GGA-PBEsol predicts that the (100) surface plane of monoclinic AlAu$_8$Pd$_2$ in C2/m, #12 (13.8 Å thick film) has a near-Fermi-level density of states (DOS, window half-width ≈ 0.2 eV) of 0.371 states/eV per atom. r²SCAN+rVV10 gives a two-dimensional crystal of rhombohedral CaGe$_2$As$_2$ in R-3m, #166 (1L) a cleaving energy of 0.79 J/m². LDA predicts that the (11-20) surface plane of rhombohedral Ni$_3$PtCo in R3m, #160 (3.9 Å thick film) has a work function φ of 4.65 eV. HSE predicts that the (10-11) surface of CaPt6B2 in P6/mmm (14.4 Å film) has a work function φ of 5.04 eV. GAM predicts that the $\mathrm{Ta_{Hf}}$ defect in rhombohedral GeHfO$_3$ in R3m, #160 (1/9 substitution) (remark: doubtful: it includes the strain energy of another functional's geometry) has a ΔE$_{sub}$ of 3.70 eV. r²SCAN gives monoclinic Al$_2$In$_2$BAs$_4$P in Cm, #8 a formation energy of -0.29 eV atom⁻¹. HISS predicts that a two-dimensional crystal of monoclinic VTi$_2$Se$_6$ in C2/m, #12 (1L) has a calculated band gap of 0.00 eV. HSE gives the (100) surface plane of tetragonal MgSO$_4$ in I-4, #82 (10.4 Å thick film) a calculated band gap of 6.66 eV. r²SCAN predicts that the $\mathrm{V_{Ag}}$[0] defect in tetragonal Ag$_2$NaPS$_4$ in I-42m, #121 (32-atom simulation cell) has an average displacement of first-nearest-neighbor atoms away from the defect site of -0.187 Å and a greatest distance moved by any host atom of 0.498 Å. LDA predicts that the $\mathrm{Al_{Ga}}$ defect in triclinic GaS$_2$ in P-1, #2 (1/12 substitution) has a calculated largest energy gap near the Fermi level of 0.836 eV and a calculated energy separation between the highest filled and lowest empty states of 0.836 eV. r²SCAN+D3(BJ) predicts that the (10-11) surface of Rh2AgSn4 in R-3m (7.3 Å film) has a work function φ of 4.39 eV. TM gives a neutral Ge vacancy (site 1 of 3) in SiGe in P63mc (36-atom cell, Ge-rich) (remark: doubtful: it includes the strain energy of another functional's geometry) a formation enthalpy of 3.32 eV.